DFT results

rhombohedral Sn<sub>4</sub>AgRh<sub>2</sub> [R-3m], (10-11) face, 7.3 Å slab
functional: r2SCAN+D3(BJ)
N(E) within ~0.2 eV of E<sub>F</sub>: 0.498 states/eV per atom

PdSnSe4, Cu substituting for Pd in a sheet, 1 in 6
functional: HSE06
calculated max. energy gap near E<sub>F</sub>: 0.569 eV
calculated highest occupied to lowest unoccupied eigenvalue gap: 0.569 eV
cell spin magnetic moment: 1 Bohr magnetons
highest spin moment of any atom: 0.167 Bohr magnetons